optB88-vdW//rev-vdW-DF2 predicts that the reaction Ir(hfac)(CO)2(g) + 3/2 HCHO(g) → Ir(s) + 2 CF3CHO(g) + 1/2 C2H4(g) + 7/2 CO(g) (hfac: hexafluoroacetylacetonate) (remark: this method missed its lab check, putting depositions too far uphill) has a ΔE_elec of reaction of 2.72 eV, a reaction free energy at 200 °C with each gas at 1 bar of -0.34 eV, a reaction free energy at 300 °C with each gas at 1 bar of -0.92 eV and a reaction free energy at 400 °C with each gas at 1 bar of -1.50 eV.
r²SCAN predicts that a nitrogen-on-oxygen substitution paired with a nitrogen-on-oxygen substitution (N_O–N_O) in rhombohedral lanthanum aluminate (charge +1, C1 symmetry, further mode above the host's phonon bands: the only one, largest on an O with 2 Al and 3 La as neighbours) has a harmonic wavenumber ν̃ of 846 1/cm.
r2SCAN ΔSCF gives a Ti atom (bonded to 5 N at 1.98 to 2.47 Å, 1 O at 2.02 Å and 1 F at 2.05 Å; bonded to the added F; 0.3 Å outside the electrode's outer plane) at interstitial F (2.1 Å into the monoclinic ZrO2(010) from the electrode's outer plane) in a stack of TiN(001)/m-ZrO2(010)/TiN(001) stack with 5.5 extra O atoms per nm² (remark: atoms' shifts narrowly missed their lab check; one small model of the interface; includes a wider rearrangement of the stack) a Ti 2p core-level shift (CLS) referenced to the same atom in the defect-free cell of 0.24 eV.
TASK on r2SCAN+rVV10 geometries gives a shorted capacitor of polar (Pca21) ZrO2 (111) between Ru(0001) electrodes (6 cation planes thick, hcp Ru strained to fit the film, abrupt single-domain model, polarization counted from cubic fluorite, with 1/2 F added for each outermost cation at its top interface, polarized away from the top interface) (remark: not checked against measurements) an out-of-plane electric field in the film (negative when opposite to the polarization) of 1.9 MV/cm.
HISS predicts that regular Si-O bond near the a-Al2O3/a-SiO2 interface (0.4 Å into the amorphous Al2O3 from interface 1, total charge 0, reaction: Si-O + H2 → Si-H + H-O) (remark: one path at one site in one model; more than one step, with one saddle converged; not checked against measurements) has a transition-state energy, ETS, with the bare neutral site and H2 in the gas phase as the energy zero of 3.25 eV.
r²SCAN predicts that an O atom (bonded to 3 In and 1 Zn; 2.82 Å from the defect) at interstitial H (charge -1; as a hydroxyl; nearest metals Ga at 2.5 Å, In at 2.7 Å, In at 2.9 Å, In at 2.9 Å and In at 3.0 Å) in amorphous 3:2:1 indium-gallium-zinc oxide (remark: not checked against measurements; a learned potential made the glass; it may ionize in a larger cell; metals trap two of the electrons, and in HSE06 such forms are almost never as stable as charge +1; includes a lasting rearrangement of the glass; without the cell's charged background, about 0.2 eV higher per unit of positive charge; with the core hole its sign may differ) has an O 1s binding energy shift in the initial-state approximation, relative to the O mean in the pristine film of -0.35 eV and a ΔEB(O 1s, initial state) with respect to the same site in the defect-free cell of -0.06 eV.
HSE06 predicts that a beryllium-on-gallium substitution paired with a hafnium-on-gallium substitution (Be_Ga–Hf_Ga) in beta-gallium oxide (S = 1/2 center of charge +1 and roughly C1 symmetry, on one Ga site coordinated by 4 O at 1.84 Å on average and another by 6 O at 2.00 Å on average) has a combined contribution of all beryllium atoms to the net spin magnetisation of -0.01 electrons, a combined contribution of all gallium atoms to the net spin magnetisation of -0.01 electrons, a combined contribution of all hafnium atoms to the net spin magnetisation of 0.00 electrons and a combined contribution of all oxygen atoms to the net spin magnetisation of 1.02 electrons.
PBEsol on r2SCAN geometries predicts that Al on W's site in amorphous W2N (mean over sites) (remark: not checked against measurements; a learned potential made the glass; sites were chosen for an easy hop of the host's atom) has a dopant–vacancy pair binding energy, adjacent W vacancy, positive if attractive of -0.02 eV.
HSE06 on r2SCAN geometries gives the 108 O atoms in amorphous In2O3 (defect-free, quenched sample 5) (remark: such values missed their lab check; a learned potential made the glass) an absolute oxygen-17 quadrupolar coupling C_Q averaged over all oxygen atoms of 3.09 MHz, a mean absolute ¹⁷O quadrupolar coupling constant C_Q over the 30 sites coordinated by 3 metal atoms of 4.78 MHz and a mean absolute ¹⁷O quadrupolar coupling constant C_Q over the 76 sites coordinated by 4 metal atoms of 2.43 MHz.
r2SCAN on HSE06 geometries predicts that boron on the nitrogen site (B_N) in c-boron nitride (charge -1, spin 1/2, about C3v symmetry, nucleus: B with 4 B at 1.60 to 1.73 Å, part of the defect and with the most spin) (remark: in a test radical the isotropic part was over 25% off the all-electron value) has a ¹¹B Fermi contact term A_iso of 19.8 MHz and a ¹¹B anisotropic hyperfine constant b (A∥ = a + 2b) of 32.7 MHz.
HSE06 gives oxygen vacancy (V_O) in the vicinity of the Al2O3/Ge(001) interface (6.0 Å into the amorphous Al2O3 from interface 2, the lower (001) face of Ge against Al2O3, at a site bonded to 3 Al, Fermi level at the VBM of Ge, against O2 molecules) (remark: one site in one model; includes a wider rearrangement of the stack; not converged with the cell's size; a lower structure may be missing; not checked against measurements) a formation energy (q = +2) of 4.16 eV.
DD-PBE0 on HSE06 geometries gives a nitrogen-on-oxygen substitution paired with a zirconium-on-hafnium substitution (N_O–Zr_Hf) in ferroelectric orthorhombic hafnium oxide (charge 0, spin 1/2, on the O site with 3 Hf at a mean 2.10 Å, about C1 symmetry, nucleus: Zr with 6 O at 2.04 to 2.24 Å and 1 N at 2.19 Å, part of the defect, 2.19 Å from the atom with the most spin) (remark: the isotropic part is numerically unsure by about 3 MHz; the electron may be partly the host's own; the isotropic part lacks core polarization) a ⁹¹Zr isotropic hyperfine coupling constant of 8.52 MHz.
rev-vdW-DF2 gives H(ads) on NiSi2(111) (Si termination, CH2CHCH2 precoverage 5.2 nm⁻²) (A = 1.15 nm²) (remark: the surface itself rearranges; the layer has a lower arrangement that the search missed; the search may have missed a lower arrangement of the layer) a net adsorbate charge (Bader partitioning of the electron density) of -0.66 e, a work-function difference between the surface with and without the adsorbate of -0.03 eV and a highest unscaled harmonic adsorbate frequency ω_max of 1939 1/cm.
ωB97M-V//ωB97X-D3(BJ) gives the gas-phase dissociation RhCp(vtms)⁻ (rearranged) → Rh(vtms) + Cp⁻ (vtms: vinyltrimethylsilane) (remark: not checked against measurements) a ΔE_diss(0 K) of 2.75 eV.
rev-vdW-DF2 gives the reaction CH2CHCH* → CHCHCH* + H* on Al/Cu-terminated θ-CuAl2(101) (remark: this method missed its lab check; the surface itself rearranges) a barrier height from the adsorbed reactant to the transition state of 1.17 eV.
ωB97M-V with measured sublimation enthalpies and rev-vdW-DF2's formation energy of the solid gives the overall reaction Ti(C6H6)2(g) + (1/2) Si2H6(g) = TiSi(s) + 2 C6H6(g) + (3/2) H2(g) (remark: this method missed its lab check) a ΔH(298 K) of reaction of -2.63 eV.
detailed balance with unit sticking on rev-vdW-DF2 predicts that cyclo[C(CH3)(SiCl3)CHCHCHCH] adsorbed on a Sc/Si-terminated ScSi(010) slab (axes c < a < b) (remark: this method missed its lab check on binding energies; some starts fell apart, so it may be short-lived) has a lg(k_des/s⁻¹) at T = 200 °C of 2.8, a lg(k_des/s⁻¹) at T = 300 °C of 5.6 and a lg(k_des/s⁻¹) at T = 400 °C of 7.4.
PBE0-D3(BJ)//ωB97X-D3(BJ) predicts that the gas-phase dissociative electron attachment e⁻ + LaEt2(NH2) → LaEt(NH2) + C2H5⁻ (remark: not checked against measurements) has a thermodynamic energy threshold E_thr at 0 K of 2.86 eV.
HSE06 gives a Si dangling bond (backed by two Si and one O) with added CH3 near the interface of SiO2 on Si0.75Ge0.25(001) strained to Si (in the Si0.75Ge0.25, 0.8 Å away from interface 2) (remark: one site in one model; the site was built around H, so may be tight; a lower structure may be missing; its depth differs with its charge; not checked against measurements) a binding energy of CH3 at the defect relative to a free CH3 radical (positive if bound), same charge 0 before and after of 1.75 eV, an Eb(CH3) relative to the isolated CH3 radical, Eb > 0 if bound, EF = EV of Si0.75Ge0.25 of 1.44 eV, an Eb (>0 bound, free CH3 radical reference) at midgap EF of Si0.75Ge0.25 of 1.75 eV and a binding energy (positive if bound) relative to a free CH3 radical, Fermi level at the CBM of Si0.75Ge0.25 of 1.75 eV.
r2SCAN+rVV10 gives the reaction Si-H + HCl → Si-Cl + H2 of one molecule with one Si-H bond in hydrogenated amorphous silicon carbonitride (a-SiCN:H, 21 at.% H, Si46N32C26H28 cell) (at one 1.5 Å bond picked as typical, with the attacked Si bonded to H at 1.50, C at 1.78, C at 1.82 and C at 1.97 Å, and the leaving H to 1 Si, before the molecule comes) (remark: the glass is a bond-switching model) a net Bader charge of the silicon atom under attack of 2.76 e and a Bader charge on the leaving H atom of -0.67 e.
r2SCAN on HSE06 geometries gives a substitutional magnesium dopant paired with a substitutional tin dopant (Mg_C–Sn_C) in diamond (carbon) (charge -1, spin 1/2, about C1 symmetry, nucleus: C with 4 C at 1.51 to 1.55 Å, 2.26 Å from the atom with the most spin) (remark: in a test radical the isotropic part was over 25% off the all-electron value) a ¹³C Fermi contact term a of 32.2 MHz and an axial component b of the carbon-13 hyperfine tensor (A∥ = a + 2b) of 1.90 MHz.
r2SCAN on r2SCAN+rVV10 geometries gives a Ti atom (in Cl3Ti; bonded to 3 Cl, and to S of the surface) of the adsorbed product of the step S-H* + TiCl4 → S-TiCl3* + HCl on zinc-blende ZnS(110), with one H2S for each top Zn, a third of them split into SH and H (coverage 0.82 per nm²) (remark: the surface is metastable, as it has a lower form; the product may have lower forms; less sure, as electrons probably drifted into a level that the hole pulls down) a Bader charge of Ti with the core hole (hole charge included) of 1.60 e and a Bader electrons gained by the adsorbate upon core-hole creation (overestimates the charge transfer) of 0.72.
LAK on r2SCAN geometries gives an O atom (bonded to 2 In and 1 Ga; to 3 In and 1 Ga without the defect; 2.90 Å from the defect) at an O vacancy holding two H (charge +2; as one H on metal and a hydroxyl; the missing O was bonded to 3 In; nearest metals In at 2.1 Å, In at 2.1 Å, In at 2.2 Å, In at 3.0 Å and In at 3.5 Å) in amorphous 4:1:1 indium-gallium-zinc oxide (remark: such values missed their lab check; a learned potential made the glass; the structure isn't a minimum in HSE06) a ¹⁷O NMR quadrupolar coupling parameter C_Q of 3.27 MHz.
RPBE//rev-vdW-DF2 predicts that the SiHCl3* → SiHCl2* + Cl* step on a CoSi(100) slab with Co/Si termination and 2.6 acac per nm² already adsorbed (1.56 nm² cell, acac: acetylacetonate) (remark: a lower path may have been missed; DFT didn't follow the whole path; the reactant is unbound in this method, so this means little) has a barrier height from the adsorbed reactant to the transition state of 1.92 eV.
ωB97X-D3(BJ) gives the gas-phase abstraction TaH3Cp2 + CH3 → TaH2Cp2 + CH4 a partial atomic charge (Hirshfeld) on Ta in product 1 of 0.26 e, a distance between the newly bonded C and H atoms in the second product of 1.10 angstrom, a MBO of the newly formed C–H bond in product 2 of 1.00 and a partial atomic charge of carbon in the second product (Hirshfeld method) of -0.17 e.
r2SCAN+rVV10 gives the reaction Al-O + H2 → Al-H + H-O of one molecule with one Al-O bond in HfAl2O5 (amorphous) (at a single typical bond 1.79 Å long, where the attacked aluminum has 4 Al–O bonds and the leaving oxygen has 2 O–Al and 2 O–Hf bonds, the reacting one at 107°, 109° and 110° to the others) (remark: a learned potential made the glass; other bonds change too; the attacked bond doesn't fully break) a ZPE(TS) − ZPE(free gas) − ZPE(empty glass) of 0.17 eV and a zero-point vibrational energy correction to the reaction energy (isolated molecule and bare glass as reactants) of 0.28 eV.
binary-encounter-Bethe (BEB) theory on G0W0 levels//ωB97X-D3(BJ) predicts that gaseous AlCl(OSiH3) (name: chloro(siloxo)aluminium) (remark: not checked against measurements) has a total electron-impact ionization cross section at 70 eV of 12.1 Å², a total electron-impact ionization cross section at 100 eV of 11.5 Å², a total electron-impact ionization cross section at 200 eV of 8.87 Å², a total electron-impact ionization cross section at 500 eV of 5.07 Å² and a total electron-impact ionization cross section at 1000 eV of 3.04 Å².
r²SCAN gives As at the Σ7 [-111] symmetric tilt boundary with a (321) boundary plane in bcc Mo (one solute per 0.93 nm² of GB, occupying the Mo site that is most compressed) (remark: this method missed its lab check) a segregation energy from substitutional solution in bulk molybdenum (negative when the solute is bound) of -1.27 eV.
r²SCAN gives N-doped monoclinic Hf0.5Zr0.5O2 (P21/c) with N on 3.12% of anion sites and charge-compensating vacancies on 1.56% of O sites (polar-phase (111) in-plane lattice, ε∥ = +2%, this phase in its lowest-energy epitaxial orientation, single quasirandom Hf16Zr16O61N2 supercell) (remark: not checked against measurements) a mean static k value at fixed strain of 20.0, a clamped out-of-plane static dielectric constant, long axis tilted ~55° and 2-fold axis ~55° from the film normal, the normal lying within the obtuse angle of 20.9, an average ion-clamped dielectric constant ε∞ of 4.91, a lowest principal clamped static permittivity ε^S of 16.9, an intermediate principal component of the static permittivity tensor (clamped) of 21.2 and a largest principal static relative permittivity ε^S of 21.9.
HSE06 on r2SCAN geometries gives Pd_Ge at a Lomer edge dislocation in germanium [Fd-3m] (Burgers vector 1/2⟨110⟩, line along ⟨110⟩, glide plane (001), core structure: 5/7 ring, one defect per 16.1 Å of line) (remark: not checked against measurements; an electronic state is unsure; the crystal between the cell's cores is strongly sheared) a most stable charge state at the dislocation core with the Fermi level 12% of the way up the gap of 0.00 e, a most stable charge state in the bulk with the Fermi level 12% of the way up the gap of 0.00 e, a charge transition level ε(+1/0) in the bulk, relative to the VBM of 0.07 eV, a charge transition level ε(0/-1) in the bulk, relative to the VBM of 0.44 eV and a charge transition level ε(-1/-2) in the bulk, relative to the VBM of 0.65 eV.
r2SCAN on r2SCAN+rVV10 geometries gives a C atom (bonded to 3 H and C) of intact adsorbed Si(nPr)(OMe)3 on bare TiN(100) (coverage 0.56 per nm²) a ground-state QTAIM charge of C of 0.04 e.
r2SCAN+rVV10 on r2SCAN geometries predicts that (10-10) cleavage through a layer of substitutional Se on N sites in aluminum nitride [P63mc] (B4 structure, planar density of selenium atoms 1.62/nm², equivalent to 1 in 4 primitive cells of the plane, zero net cell charge, atomic layers 1.79 Å apart at the cleavage plane, each half ending in Al and N) (remark: not checked against measurements; may depend on the slab's thickness) has a relaxed ΔW_sep per Se atom (bulk-to-surface E_seg, negative if embrittling) of -5.39 eV, a relative shift of the relaxed separation work from the pure-crystal value of -26.7 % and a relaxed work of separation W_sep (both surfaces combined) of 3.84 J/m^2.